Calculated properties

Formula	Space group	Case	Method	Remark	Result
V9O17	P-1	+0.75% biaxial strain in the (001) plane	r2SCAN-L	-	net spin moment 0.42 μ_B/atom
Pt3CoY2Si4	P-4m2, No. 115	-	r2SCAN	-	net spin moment 0.10 μ_B/atom
Mo8Ta	I4/mmm, No. 139	at 6 GPa	r2SCAN	doubtful: the k-mesh, or the interpolation on it, may be too coarse	DOS within ~0.2 eV of E_F 0.512 states/eV per atom
C3H5N3O8	Cmc21, No. 36	-	rVV10	without LO-TO splitting	ω_max(Γ) 3083 cm^-1
MnCoGe	P63/mmc	-	LDA	-	formation enthalpy -0.20 eV/atom
BiY2O2	I4/mmm, No. 139	at 5 GPa	r2SCAN	-	volumetric strain -5.757 %
NaKFrSb	P-3m1, No. 164	-	PBEsol	-	elastic modulus C33 11.07 GPa; elastic modulus C44 8.20 GPa; Poisson's ratio ν_H in the Hill approximation 0.233; longitudinal sound velocity v_l (polycrystalline) 2.301 km/s; polycrystalline transverse sound velocity 1.357 km/s; θ_D^el 129.1 K
GaB4P5	R3m, No. 160	-1.5% biaxial strain in the (0001) plane	GFN1-xTB (tight binding)	-	calculated E_g 0.22 eV
Al3In3P2As4	P3m1, No. 156	+0.75% biaxial strain in the (0001) plane	PBEsol	-	volume per atom 24.8 A^3/atom
Ag2PdSn	P3m1	-	LDA	-	DOS within ~0.2 eV of E_F 0.316 states/eV per atom
C8H6S2	P21/c	+1.5% uniaxial strain along [001], other dimensions held	HSE06+D3	-	m_e* 2.68 m_e
C8H7BrO2	P-1, No. 2	+2% biaxial strain in the (001) plane, other dimensions held	r2SCAN+D3(BJ)	doubtful	m_e* 6.76 m_e
SnCd2Pb2Se5	P-1, No. 2	at 1 GPa	r2SCAN	-	m_e* 0.31 m_e
cubic perovskite silver tantalate	-	on the lattice of KTaO3	B3LYP	-	calculated E_g 3.67 eV
Al2Mo5	C2/m	-	HSE06	-	formation enthalpy -0.12 eV/atom
Au2NiCo3Mn2N	Fmm2, No. 42	-	r2SCAN	-	volume per atom 12.3 A^3/atom